Calculated properties

Task: estimate the binary-encounter-Bethe (BEB) theory on G0W0 levels//ωB97X-D3(BJ) result for gaseous Hf(OH)3 (name: trihydroxohafnium) (remark: not checked against measurements).
Answer: total ionization cross section at an incident electron energy of 50 eV 10.6 Å², total ionization cross section at an incident electron energy of 70 eV 11.3 Å², total ionization cross section at an incident electron energy of 100 eV 11.3 Å², total ionization cross section at an incident electron energy of 200 eV 9.30 Å², total ionization cross section at an incident electron energy of 500 eV 5.66 Å² and total ionization cross section at an incident electron energy of 1000 eV 3.49 Å²

Q: What does HSE06 hybrid DFT give for germanium replacing lanthanum next to germanium replacing lanthanum (Ge_{La}–Ge_{La}) in A-lanthanum(III) oxide (charge +1, spin 1/2, about C1 symmetry, nucleus: La with 7 O at 2.34 to 2.76 Å, 3.44 Å from the atom with the most spin, mean of 2 alike) (remark: this charge is never the stable one; the isotropic part lacks core polarization)?
A: The isotropic hyperfine constant a_iso of ¹³⁹La is 16.7 MHz and the anisotropic ¹³⁹La hyperfine coupling constant b (A∥ = a + 2b) is 1.94 MHz.

Task: estimate the HSE06 on r2SCAN geometries result for an O atom (bonded to 2 Ga and 1 Zn; 3.83 Å from the defect) at interstitial H (charge -1; as H on metal; nearest metals Zn at 1.6 Å, Zn at 1.8 Å, Ga at 3.1 Å, Ga at 3.1 Å and Zn at 3.3 Å) in amorphous oxide of Ga and Zn in the atomic ratio 1:1 (remark: such values missed their lab check; a learned potential made the glass; usually not the lowest form at this charge).
Answer: C_Q (e²qQ/h) of ¹⁷O 5.50 MHz

Task: estimate the HSE06 hybrid DFT result for a boron vacancy next to carbon replacing boron (V_{B}–C_{B}) in boron nitride in F-43m (charge -1, spin 1/2, about Cs symmetry, nucleus: B with 4 N at 1.48 to 1.60 Å, 3.05 Å from the atom with the most spin, mean of 2 alike) (remark: in a test radical the isotropic part was over 25% off the all-electron value).
Answer: principal ¹¹B hyperfine coupling constant of smallest magnitude -1.82 MHz, intermediate-magnitude principal value of the ¹¹B hyperfine tensor -3.50 MHz, boron-11 HFC principal value (largest in magnitude) -4.12 MHz and core spin-polarisation contribution to the ¹¹B Fermi contact term 0.32 MHz

Q: What does LAK on r2SCAN geometries give for an In atom (with a share of the trapped electrons; neighbours O at 2.08, 2.22, 2.26, 2.45 and 2.46 Å; nearest metal Zn at 2.58 Å; 4.91 Å from the defect) at interstitial H (charge -1; as a hydroxyl; nearest metals Zn at 2.4 Å, Ga at 2.4 Å, Zn at 2.4 Å, Zn at 2.7 Å and Ga at 3.1 Å) in amorphous 2:1:3 indium-gallium-zinc oxide (remark: such values missed their lab check, which had only other elements; a learned potential made the glass; it may ionize in a larger cell; metals trap two of the electrons, and in HSE06 such forms are almost never as stable as charge +1)?
A: The ¹¹⁵In NMR quadrupolar coupling parameter C_Q is -428 MHz and the electric-field-gradient (EFG) asymmetry η is 0.78.

Task: estimate the r2SCAN meta-GGA result for a hydrogen interstitial next to zinc replacing indium (H_{i}–Zn_{In}) in cubic indium sesquioxide (at the In site with 6 O neighbors (average distance 2.19 Å), spin moment 1 μB in the +1 charge state and 0 μB in the 0 charge state, with the +1 charge state in a metastable structure) (remark: the host also self-traps holes; such energies were too low in their lab check).
Answer: vertical hole photoionization energy of the defect in charge state +1 0.55 eV

Task: estimate the rev-vdW-DF2//r2SCAN+rVV10 result for the reaction N2H4 → NHNH2* + H* (dissociative adsorption) on clean (111) surface of Au (surface cell area 1.16 nm²) (remark: r2SCAN+rVV10 missed its lab check on barriers).
Answer: activation barrier relative to the adsorbed state 1.61 eV, energy of the transition state above the separated reactants 0.87 eV, reverse reaction barrier 0.18 eV and overall energy barrier (largest rise from any state to a later one) 1.61 eV

Q: What does r2SCAN on HSE06 geometries give for sulfur replacing nitrogen next to iron replacing gallium (S_{N}–Fe_{Ga}) in wurtzite gallium mononitride in P63mc (charge 0, spin 2, about Cs symmetry, nucleus: Ga with 4 N at 1.91 to 1.97 Å, 3.15 Å from the atom with the most spin, mean of 2 alike) (remark: the isotropic part lacks core polarization; in a test radical the isotropic part was over 25% off the all-electron value)?
A: The isotropic hyperfine parameter a(⁶⁹Ga) is 17.3 MHz and the axial hyperfine coupling constant b of ⁶⁹Ga (with A∥ = a + 2b) is 0.96 MHz.

Q: What does optB88-vdW//rev-vdW-DF2 give for a SiH3SiH2 adsorbate on Si-terminated NbSi2(10-12) bearing 9.1 Cl atoms nm⁻² (1.53 nm² surface supercell) (remark: the same calculation in rev-vdW-DF2 missed its lab check on clean surfaces; the surface itself rearranges; the layer rearranges into a higher form than its reference, and a lower one may exist; an adsorbed state may be short-lived; the layer has a lower arrangement that the search missed; the search may have missed a lower arrangement of the layer; may include a further rebuilding of the surface)?
A: The formation energy with SiH4(g) and H2(g) as reference states is 0.11 eV.

Q: What does ωB97M-V//ωB97X-D3(BJ) give for the gas-phase dissociative ionization e⁻ + ScEt2(OH) → ScEt(OH)⁺ + C2H5 + 2 e⁻ (remark: not checked against measurements)?
A: The thermochemical threshold at 0 K is 8.40 eV.

Task: estimate the harmonic transition-state theory on optB88-vdW//rev-vdW-DF2 result for the reaction Si2Cl6* → 2 SiCl3* on Si-terminated tetragonal MoSi2(112) precovered with 1.8 C6H6 per nm² (1.65 nm² cell) (remark: the same calculation in rev-vdW-DF2 missed its lab check on clean surfaces' barriers; only an estimate, as no saddle converged; may be too fast, as any rise to the separated fragments isn't counted; further bonds break past the saddle).
Answer: lg(k_fwd/s⁻¹) at 200 °C 1.0, lg(k_fwd/s⁻¹) at 300 °C 2.9, lg(k_fwd/s⁻¹) at 400 °C 4.3 and common logarithm of the reaction probability per surface collision from the gas phase at 300 °C, layer blocking not included -5.9

Q: What does RPBE//rev-vdW-DF2 give for adsorbed CHOH on the ruthenium (0001) surface already bearing 1.9 methylcyclopentadienyl groups per square nanometer (1.59 nm² surface supercell) (remark: the same calculation in rev-vdW-DF2 missed its lab check on clean surfaces; an adsorbed state may be short-lived)?
A: The formation energy taking CH4(g), H2O(g) and H2(g) as reference states is 2.10 eV.

Q: What does r2SCAN molecular dynamics give for the recoil ejection of I from the surface of surface obtained by adding 6.1 I atoms per nm² to bare Cu(111) (3.1 eV primary knock-on atom I in the topmost position, 3 I–Cu bonds to the slab, directed along the normal toward vacuum, 0.66 nm² cell, 0 K, one simulation) (remark: may be off, as the trajectory didn't conserve energy well)?
A: The change in potential energy ΔU at t = 24.77 fs is 0.47 eV, the change in potential energy ΔU at t = 53.92 fs is 1.15 eV, the change in potential energy ΔU at t = 88.52 fs is 1.75 eV, the change in potential energy ΔU at t = 124.4 fs is 2.14 eV, the change in potential energy ΔU at t = 178.2 fs is 2.42 eV and the change in potential energy ΔU at t = 237.99 fs is 2.50 eV.

Q: What does optB86b-vdW on r2SCAN geometries give for vacancy-mediated germanium diffusion in niobium diboride in P6/mmm (Nb-site substitutional–vacancy pair, vacancy also on the Nb site) (remark: not checked against measurements)?
A: The vacancy–solute binding energy, positive for attraction is 0.13 eV.

Q: What does r2SCAN+rVV10//rev-vdW-DF2 give for the reaction Ni(PF3)4(g) + SiH3Cl(g) → NiSi(s) + 4 PF3(g) + H2(g) + HCl(g) (remark: this method missed its lab check, putting depositions too far uphill)?
A: The ΔE_rxn (electronic) is 2.29 eV, the reaction free energy at 200 °C with each gas at 1 bar is -0.80 eV, the reaction free energy at 300 °C with each gas at 1 bar is -1.38 eV and the reaction free energy at 400 °C with each gas at 1 bar is -1.95 eV.

Q: What does HSE06 on r2SCAN+rVV10 geometries give for Li-Ta co-doped wurtzite GaN with 4.17% Li and 4.17% Ta on the cation sites (relaxed lattice parameters and positions (zero stress), one Ga44Li2Ta2N48 SQS, no configurational averaging) (remark: this method missed its lab check)?
A: The calculated E_g (counting any defect levels) is 3.02 eV.

Task: estimate the harmonic transition-state theory on r2SCAN+rVV10//rev-vdW-DF2 result for the reaction SiI2N(C(CH3)(NCH(CH3)2))(CH(CH3)2)* → iPr-amd* + SiI2* on Co/Si-terminated CoSi2(110) (iPr-amd: N,N'-diisopropylacetamidinate) (remark: the same calculation in rev-vdW-DF2 missed its lab check on barriers; further bonds break past the saddle).
Answer: lg(k_fwd/s⁻¹) at 200 °C 5.2, lg(k_fwd/s⁻¹) at 300 °C 6.4 and lg(k_fwd/s⁻¹) at 400 °C 7.3

Task: estimate the rev-vdW-DF2//r2SCAN+rVV10 result for the reaction Zn(PMe3)2* + 2 F* → ZnF2(PMe3)2(g) at the added Zn atom (originally bonded to 5 F) on (110) surface of ZnF2 with one extra ZnF2 unit (surface unit cell of 1.65 nm²) (remark: not checked against measurements; a state may be metastable).
Answer: energy cost of releasing the etch product from the surface into the gas phase 3.04 eV

Q: What does B3LYP-D4/C-PCM give for Al–As bond cleavage in Al(OH)2(H2O)-AsH2 (a cluster model of AlAs) by H3PO4 in aqueous solution (extra explicit waters: 3, etchant: 1 M, path: new group binds to the metal first) (remark: this method missed its lab check; the metal has fewer neighbors than in many solids, so may react far more easily than its film; the metal may hold too few waters; ωB97M-V's barriers on metals are below measured ones)?
A: The increase in Gibbs energy at 25 °C across the pair of points setting the barrier in ωB97M-V is 32.2 kJ mol⁻¹.

Task: estimate the ωB97X-D3(BJ) result for the transition state of the gas-phase protolysis Pt(CH3)2CpI + HI → Pt(CH3)CpI2 + CH4 (singlet PES, step 2/2).
Answer: absolute value of the imaginary frequency 108 1/cm, r(Pt–H) for the extra bond linking the two reactants 2.05 Å, MBO(Pt–H) for the additional bond between reactants 1 and 2 0.18 and overall charge on the first reactant's atoms by Hirshfeld (stockholder) partitioning 0.59 e

Task: estimate the r2SCAN molecular dynamics result for the recoil ejection of ZrF from the surface of originally bare monoclinic ZrO2(-111) on which O has been replaced by 2 F at 6.8 per nm² (one trajectory at a recoil energy of 14.21 eV, collective outward-normal kick to ZrF including bridging ligands, 4 Zr-O, 3 Zr-F and 1 F-Zr surface bonds, Zr 2.95 Å below the highest atom, 1.33 nm² cell, 0 K, departing species defined as the kicked atoms and any ligands hanging on them, excluding any that split off) (remark: may be off, as the trajectory didn't conserve energy well).
Answer: height of the departing fragment above its starting position at 107.62 fs 3.51 Å, height of the departing fragment above its starting position at 136.34 fs 4.02 Å, height of the departing fragment above its starting position at 175.34 fs 4.51 Å, height of the departing fragment above its starting position at 217.34 fs 5.02 Å and height of the departing fragment above its starting position at 253.34 fs 5.51 Å

Q: What does ωB97M-V/SMD//B3LYP-D4 give for the aqueous oxidation of the Si-Si bond of SiH(OSiH3)2-SiH3 (a cluster model of silicon's native oxide) by H2O2 with NH3 (3 further explicit waters, etchant at 1 mol/L, its parts already together, multistep oxidation) (remark: this method missed its lab check; no saddle was found, so a constrained structure stands in for it)?
A: The ΔG_TS1 relative to the sum of the isolated reactants (Si–O bond making, T = 25 °C) is 57.4 kJ mol⁻¹.

Q: What does PBE0-D3(BJ)//ωB97X-D3(BJ) give for the gas-phase dissociation Co(MeCp)(chd) → Co(MeCp) + chd (chd: 1,3-cyclohexadiene) (remark: not checked against measurements)?
A: The bond dissociation energy at 0 K is 2.51 eV.

Q: What does r2SCAN+rVV10 give for the polar Pca2₁ phase of HfO2 with 6.25 cat.% Gd and compensating vacancies on 1.56% of O sites ((001) layer under equibiaxial strain of +3%, one Hf30Gd2O63 special quasi-random cell, domain-wall-free switching through Pbcm with oxygen displaced across the cation layers) (remark: 4f levels left out)?
A: The V/N_cation at the transition state is 33.78 Å^3 and the calculated E_g (at the transition state) is 3.40 eV.

Q: What does LC-ωPBE-D3(BJ)/SMD//B3LYP-D4 with no outer waters give for the aqueous conversion of [Zn(NO3)3(H2O)3]⁻ (octahedral, singlet, ligand bound by 3 O) to [Zn(NO3)3(H2O)2]⁻ (octahedral, singlet, ligand bound by 4 O) (balanced by liquid water; ligand, in any protonation state: nitrate) (remark: not checked against measurements)?
A: The standard free energy change ΔG° at 25 °C is -5.8 kJ mol⁻¹.

Task: estimate the HSE06 hybrid DFT result for Ge on Si's site next to Hf on Si's site in beta-Si3N4 in P63/m (net spin 0 μB at charge 0 and 1 μB at charge -1) (remark: one charge is never the lowest (negative U); the pair isn't bound at some charges; such barriers missed their lab check, and real ones can be far lower).
Answer: classical electron capture barrier at charge 0 from the configuration coordinate diagram 0.02 eV and activation barrier for capture of an electron at charge 0, Marcus model 0.00 eV

Task: estimate the r2SCAN on HSE06 geometries result for a fluorine interstitial next to niobium replacing hafnium (F_{i}–Nb_{Hf}) in monoclinic hafnium dioxide (charge -1, spin 1/2, about C1 symmetry, nucleus: F with 2 Hf at 2.14 to 2.25 Å, 4 O at 2.26 to 2.46 Å and 1 Nb at 2.50 Å, part of the defect, 2.5 Å from the atom with the most spin) (remark: in a test radical the isotropic part was over 25% off the all-electron value).
Answer: Fermi contact hyperfine constant for ¹⁹F 10.1 MHz and ¹⁹F dipolar hyperfine coupling T (A∥ = A_iso + 2T) 5.30 MHz

Q: What does HSE06 on r2SCAN geometries give for BP:Ge (F-43m, N_Ge = 6.7×10²⁰ cm⁻³, 1.56% of B sites) (neutral dopants in a periodic supercell, undoped r2SCAN lattice parameters, without SOC) (remark: not checked against measurements)?
A: The height of the Fermi level above the conduction band bottom is 0.180 eV.

Q: What does r2SCAN+rVV10 give for the reaction Ga(CH3)2* + H* → GaCH3* + CH4(g) (elimination from an adsorbed fragment; the group's CH3 leaves with the other site's H) at the two atoms of one dimer (Ge-Ga(CH3)2 and Ge-H) on otherwise saturated H/Si(001)-(2×1) surface (2.36 nm² surface cell) (remark: its k-points omit Γ, so the gap may be too wide)?
A: The energy of the slab's highest occupied state with respect to vacuum prior to reaction is -5.20 eV, the slab LUMO energy relative to vacuum before the reaction step is -3.21 eV and the slab HOMO energy vs. vacuum after reaction (any gas-phase product removed) is -4.83 eV.

Q: What does HSE06 hybrid DFT give for O on P's site next to Te on P's site in zinc-blende GaP in F-43m (charge +1, spin 1/2, about C1 symmetry, nucleus: Te with 4 Ga at 2.63 to 2.67 Å, part of the defect, 4.43 Å from the atom with the most spin) (remark: this charge is never the stable one; the isotropic part lacks core polarization; in a test radical the isotropic part was over 25% off the all-electron value)?
A: The ¹²⁵Te isotropic hyperfine coupling constant A_iso is -2.42 MHz and the anisotropic ¹²⁵Te hyperfine constant b (A∥ = a + 2b) is -8.34 MHz.

Task: estimate the r2SCAN+rVV10 result for a capacitor stack at 0 V (film: wurtzite Al0.67Sc0.33N (0001), both electrodes: Ru (0001)) (8 cation planes thick, ordered alloy with zigzag chains of the rarer cation, hcp Ru strained to fit the film, abrupt single-domain model, with 1/3 N removed for each outermost cation at its top interface, polarized away from the top interface, at the interface that the polarization points toward) (remark: not checked against measurements).
Answer: interfacial separation (outermost film cations to first electrode plane) 2.53 Å, buckling Δz of the first electrode plane 0.22 Å, electrode Bader charge (half nearest the interface) -4.30 e/nm², mean Bader charge on the outermost nitrogen atoms of the film -2.20 e and max. height of film N above the film's terminating cation layer -0.43 Å

Q: What does r2SCAN+rVV10 give for HF-adsorbed anatase TiO2(001) (7.0 HF/nm², initially bare) (surface unit cell of 1.28 nm²) (remark: a rebuilt layer, which a real surface needn't reach; the starting surface has a lower form)?
A: The broken back-bond count per simulation cell is 8.